Task: estimate the r2SCAN result for RbScCl3 (Pnma).
Answer: formation energy -2.21 eV per atom